Calculated properties

According to DFT-r2SCAN, ZrMnSi in Pnma has a volume of 16.2 Å³ per atom.